| compound | symmetry | system | functional | remark | result |
|---|---|---|---|---|---|
| monoclinic Li₂Hg₂GeSe₅ | C2 | - | r2SCAN meta-GGA | - | density 5.68 g/cm³; energy above competing phases 14 meV/atom; cohesive energy 2.71 eV/atom |
| tetragonal NaIr₂Si₂ | I4/mmm | - | r2SCAN meta-GGA | - | magnetic moment 0.00 μB/atom |
| triclinic UNbVO₈ | P1̄ | - | r2SCAN+rVV10 | - | lowest optical vibration -22 cm⁻¹; highest vibration at Γ, with the longitudinal shift 1019 cm⁻¹ |
| trigonal La₃Ga₅ZrO₁₄ | P321 | - | r2SCAN meta-GGA | - | magnetic moment 0.00 μB/atom |
| orthorhombic CsBi₃S₅ | Pnma | - | r2SCAN+rVV10 | - | formation energy -0.69 eV/atom |
| ScAgGe | P-62m | - | r2SCAN meta-GGA | - | formation energy -0.60 eV/atom |
| Zn4P5I | I-4 | - | HSE06 hybrid DFT | - | theoretical band gap 2.36 eV |
| Ce2SbON | I-4m2 | - | HSE06 hybrid DFT | - | theoretical band gap 0.30 eV |
| tetragonal HfIrSn₄ | P4/nbm | - | r2SCAN meta-GGA | - | magnetic moment 0.00 μB/atom |
| rhombohedral Cs₃Ge₃SbCl₁₂ | R3m | - | r2SCAN+rVV10 | - | energy above competing phases 27 meV/atom |
| rhombohedral PdGeS | R3 | - | r2SCAN meta-GGA | without LO-TO splitting | highest zone-center phonon 353 cm-1 |
| cubic LuTaW₄ | F4̄3m | - | anisotropic Eliashberg theory in PBEsol | - | superconducting temperature by anisotropic Eliashberg theory 0.0 K |
| orthorhombic W₂BeB₂ | Immm | - | r2SCAN meta-GGA | - | share of sunlight that a flat surface absorbs 38 %; plasmonic quality −ε1/ε2 at 450 nm 0.00; reflectance at 450 nm 48 %; contrast of the reflectance between polarisations at 450 nm 2 points |
| marcasite-type FeP₂ | - | - | Boltzmann equation in r2SCAN | - | mean lattice thermal conductivity at 300 K by the Boltzmann equation in r2SCAN 79.32 W/(m K) |
| rhombohedral NaSH | R3m | gap: HSE06 | the Bethe-Salpeter equation (on r2SCAN's bands, from HSE06's gap) | - | photon energy of the first bright exciton (counted from HSE06's gap) 3.93 eV |
| orthorhombic Ba₂Pt | Pnma | no spin | r2SCAN meta-GGA | - | formation energy -0.69 eV/atom |